First-principles data

* clean m-HfO2(001), Hf atom (bonded to 4 Cl, and to 2 O of the surface) of intact adsorbed HfCl4, at a coverage of 0.95/nm²: r²SCAN ΔSCF on r²SCAN+rVV10 geometries (remark: not checked against measurements; the surface is metastable, as it has a lower form; partly dissociated, with a bond stretched by over 18%; a bond of the surface opens; less sure for a transition metal in a compound) core-level Hf 4f7/2 binding-energy shift (relative to Hf bonded to 4 Cl in gaseous HfCl4) -1.86 eV, initial-state part of the Hf 4f7/2 shift (relative to Hf bonded to 4 Cl in gaseous HfCl4) -0.64 eV, final-state (screening) part of the Hf 4f7/2 shift (relative to Hf bonded to 4 Cl in gaseous HfCl4) -1.22 eV
* OH-terminated amorphous InGaZnO4 (6.9 OH nm⁻²), Hf atom (bonded to 4 N, and to O of the surface) of intact adsorbed Hf(NEtMe)4, at a coverage of 0.43/nm²: PBEsol ΔSCF on r²SCAN+rVV10 geometries (remark: not checked against measurements; one small patch, and a learned potential made the glass; the surface is metastable, as it has a lower form; at best metastable, as a reacted form is lower; less sure for a transition metal in a compound) core-level Hf 4f7/2 binding-energy shift (relative to Hf bonded to 4 N in gaseous Hf(NEtMe)4) -0.01 eV